When interstitial F at the Σ3 (112)[1-10] symmetric tilt grain boundary in CsCl-type IrAl (most stable interstitial site, one solute atom per 0.88 nm²) is calculated with DFT-r2SCAN (remark: not checked against measurements), the segregation energy from an interstitial site in bulk IrAl (negative if bound) is -2.43 eV.